Computed values

Q: What does DFT (r2SCAN) give for Ca5Ni3 (C2/m)?
A: The G is 10 GPa and the Young's modulus is 27 GPa.

Task: estimate the DFT (r2SCAN) result for O6RuSr3 (R-3).
Answer: G 31 GPa and Young's modulus 84 GPa

Task: estimate the DFT (r2SCAN) result for F4K2Sr (Pbam).
Answer: G 15 GPa and Young's modulus 40 GPa

Task: estimate the DFT (r2SCAN) result for FeAl6Si2 (P-62m).
Answer: G 65 GPa and Young's modulus 162 GPa

Task: estimate the DFT (r2SCAN) result for K2CaP2O6 (C2/m).
Answer: G 40 GPa and Young's modulus 99 GPa

Task: estimate the r²SCAN+rVV10 result for As7In8Sb (F-43m).
Answer: G 27.2 GPa and Young's modulus 71 GPa

Task: estimate the DFT (r2SCAN) result for Hg3Te4Zn (I-42m).
Answer: G 16 GPa and Young's modulus 43 GPa

Task: estimate the DFT (r2SCAN) result for AuPd (R-3m).
Answer: G 43 GPa and Young's modulus 120 GPa

Task: estimate the DFT (r2SCAN) result for ZrTi2N (Cmmm).
Answer: G 96 GPa and Young's modulus 237 GPa

Q: What does DFT (r2SCAN) give for Mn3O6Pa (P1)?
A: The G is 43 GPa and the Young's modulus is 116 GPa.

Task: estimate the DFT (r2SCAN) result for huntite C4CaMg3O12.
Answer: G 47 GPa and Young's modulus 124 GPa

Task: estimate the DFT (r2SCAN) result for As2Nb (C2/m).
Answer: G 97 GPa and Young's modulus 235 GPa

Q: What does DFT (r2SCAN) give for BaS4Sn3 (Pm)?
A: The G is 21 GPa and the Young's modulus is 53 GPa.

Q: What does DFT (r2SCAN) give for Ca2LaO6Ta (P2_1)?
A: The G is 66 GPa and the Young's modulus is 171 GPa.

Task: estimate the r²SCAN+rVV10 result for Ag3Bi2K3 (R-3m).
Answer: G 12 GPa and Young's modulus 30 GPa

Q: What does DFT (r2SCAN) give for Ca2HN (R-3m)?
A: The G is 41 GPa and the Young's modulus is 99 GPa.